According to r2SCAN+rVV10, Ba3BAsS7 (space group Pnma) has an avg. Bader charge (Ba) of 1.52 e, an avg. Bader charge (B) of 1.74 e, an avg. Bader charge (As) of 1.18 e and an avg. Bader charge (S) of -1.07 e.
At the r2SCAN+U level, CeVO₃ (space group P2₁/c, #14) shows an avg. Bader charge (Ce) of 2.12 e, an avg. Bader charge (V) of 1.93 e and an avg. Bader charge (O) of -1.35 e.
According to r2SCAN, FeNi₃Rh₂ (space group C2/m, #12) has an avg. Bader charge (Fe) of 0.57 e, an avg. Bader charge (Ni) of 0.05 e and an avg. Bader charge (Rh) of -0.37 e.
According to r2SCAN, TlSnF7 (space group P21/c) has an avg. Bader charge (Tl) of 2.08 e, an avg. Bader charge (Sn) of 2.88 e and an avg. Bader charge (F) of -0.71 e.
At the r2SCAN level, Zr₂Ni₆Zn (space group C2/m, #12) shows an avg. Bader charge (Zr) of 1.59 e, an avg. Bader charge (Ni) of -0.52 e and an avg. Bader charge (Zn) of -0.09 e.
According to r2SCAN, CaRhGe (space group P4/nmm, #129) has an avg. Bader charge (Ca) of 1.34 e, an avg. Bader charge (Rh) of -0.71 e and an avg. Bader charge (Ge) of -0.62 e.
According to r2SCAN, CuAgSn (space group F-43m, #216) has an avg. Bader charge (Cu) of -0.18 e, an avg. Bader charge (Ag) of -0.14 e and an avg. Bader charge (Sn) of 0.32 e.
According to r2SCAN, YNi₂Ga₂ (space group I4/mmm, #139) has an avg. Bader charge (Y) of 1.74 e, an avg. Bader charge (Ni) of -0.52 e and an avg. Bader charge (Ga) of -0.35 e.
At the r2SCAN level, KAg2GaF6 (space group P21/c) shows an avg. Bader charge (K) of 0.89 e, an avg. Bader charge (Ag) of 0.79 e, an avg. Bader charge (Ga) of 2.19 e and an avg. Bader charge (F) of -0.78 e.
At the r2SCAN level, La₃Pt₂AgIn₃ (space group P-62m, #189) shows an avg. Bader charge (La) of 1.50 e, an avg. Bader charge (Pt) of -1.62 e, an avg. Bader charge (Ag) of -0.81 e and an avg. Bader charge (In) of -0.14 e.
According to r2SCAN+rVV10, AgSeCl₅ (space group C2/c, #15) has an avg. Bader charge (Ag) of 0.55 e, an avg. Bader charge (Se) of 1.29 e and an avg. Bader charge (Cl) of -0.37 e.
At the r2SCAN+rVV10 level, BaCuSiTe₃ (space group Pc, #7) shows an avg. Bader charge (Ba) of 1.42 e, an avg. Bader charge (Cu) of 0.16 e, an avg. Bader charge (Si) of 0.66 e and an avg. Bader charge (Te) of -0.74 e.
At the r2SCAN+rVV10 level, Zn4(P2S6)3 (space group C2/m) shows an avg. Bader charge (Zn) of 0.95 e, an avg. Bader charge (P) of 1.50 e and an avg. Bader charge (S) of -0.71 e.
At the r2SCAN level, Ti6VZn5 (space group Cmmm) shows an avg. Bader charge (Ti) of 1.03 e, an avg. Bader charge (V) of -0.50 e and an avg. Bader charge (Zn) of -1.14 e.
According to r2SCAN, Mn4Co3Ni (space group I4/mmm) has an avg. Bader charge (Mn) of 0.51 e, an avg. Bader charge (Co) of -0.47 e and an avg. Bader charge (Ni) of -0.60 e.
At the r2SCAN level, La2ScAu3Al4 (space group P-4m2) shows an avg. Bader charge (La) of 1.51 e, an avg. Bader charge (Sc) of 1.39 e, an avg. Bader charge (Au) of -2.67 e and an avg. Bader charge (Al) of 0.90 e.
According to r2SCAN, ZnGa₂Se₂S₂ (space group P1, #1) has an avg. Bader charge (Zn) of 0.89 e, an avg. Bader charge (Ga) of 1.20 e, an avg. Bader charge (Se) of -0.74 e and an avg. Bader charge (S) of -0.91 e.
At the r2SCAN level, Sc2AuGa2 (space group P4/mbm) shows an avg. Bader charge (Sc) of 1.52 e, an avg. Bader charge (Au) of -1.45 e and an avg. Bader charge (Ga) of -0.79 e.
According to r2SCAN, Cr2IrB2 (space group Pnnm) has an avg. Bader charge (Cr) of 1.02 e, an avg. Bader charge (Ir) of -0.98 e and an avg. Bader charge (B) of -0.53 e.
According to r2SCAN, CsLi₃Cl₄ (space group Cmcm, #63) has an avg. Bader charge (Cs) of 0.86 e, an avg. Bader charge (Li) of 0.91 e and an avg. Bader charge (Cl) of -0.90 e.
At the r2SCAN level, Nb₅As₃ (space group Pnma, #62) shows an avg. Bader charge (Nb) of 0.83 e and an avg. Bader charge (As) of -1.38 e.
According to r2SCAN, Tm₂Co₃Si₅ (space group C2/c, #15) has an avg. Bader charge (Tm) of 1.61 e, an avg. Bader charge (Co) of -0.81 e and an avg. Bader charge (Si) of -0.16 e.
At the r2SCAN level, Fe₄Pd₁₅Bi (space group P4/mmm, #123) shows an avg. Bader charge (Fe) of 0.85 e, an avg. Bader charge (Pd) of -0.27 e and an avg. Bader charge (Bi) of 0.68 e.
According to r2SCAN, PON (space group P3₂, #145) has an avg. Bader charge (P) of 3.81 e, an avg. Bader charge (O) of -1.61 e and an avg. Bader charge (N) of -2.20 e.
At the r2SCAN level, Ba₂Pd₃Ga₂ (space group C2/m, #12) shows an avg. Bader charge (Ba) of 1.17 e, an avg. Bader charge (Pd) of -0.79 e and an avg. Bader charge (Ga) of 0.03 e.
At the r2SCAN level, Ti₈Bi₂Sb (space group C2/m, #12) shows an avg. Bader charge (Ti) of 0.55 e, an avg. Bader charge (Bi) of -1.39 e and an avg. Bader charge (Sb) of -1.58 e.
At the r2SCAN+U level, Ca₂VO₃ (space group Immm, #71) shows an avg. Bader charge (Ca) of 1.50 e, an avg. Bader charge (V) of 1.47 e and an avg. Bader charge (O) of -1.49 e.
According to r2SCAN, PrAg₂In (space group Fm-3m, #225) has an avg. Bader charge (Pr) of 1.46 e, an avg. Bader charge (Ag) of -0.66 e and an avg. Bader charge (In) of -0.14 e.
According to r2SCAN+rVV10, FrLaS2 (space group R-3m) has an avg. Bader charge (Fr) of 0.79 e, an avg. Bader charge (La) of 1.93 e and an avg. Bader charge (S) of -1.36 e.
At the r2SCAN+rVV10 level, CrIrTe₄ (space group C2/m, #12) shows an avg. Bader charge (Cr) of 0.91 e, an avg. Bader charge (Ir) of -0.37 e and an avg. Bader charge (Te) of -0.13 e.
At the r2SCAN+rVV10 level, C2H6BF4N5 (space group P-1) shows an avg. Bader charge (C) of 1.73 e, an avg. Bader charge (H) of 0.51 e, an avg. Bader charge (B) of 2.52 e, an avg. Bader charge (N) of -1.12 e and an avg. Bader charge (F) of -0.86 e.
According to r2SCAN, Rh₃ZnIn₃ (space group R-3m, #166) has an avg. Bader charge (Rh) of -0.72 e, an avg. Bader charge (Zn) of 0.39 e and an avg. Bader charge (In) of 0.59 e.